Calculations on a (100)-oriented Li₂Bi₂Se₃S surface [#44] (d_slab = 11.2 Å) with LDA yield a nearest-neighbor distance averaged over all atoms of 2.630 angstrom, a distance between the top and bottom atomic planes of the slab of 8.630 angstrom and a minimum nearest-neighbour distance of 2.528 angstrom.